First-principles data

According to PBEsol, Co2 Ni2 Pd1 [R3m] has a heat of formation of 0.08 eV per atom.

At the HISS level, Pt substituting for Cu in CoAu2CuSn4 [P2/m] (1 in 4) shows an electronic DOS in a window of about ±0.4 eV centered on the Fermi energy of 0.308 states/eV per atom.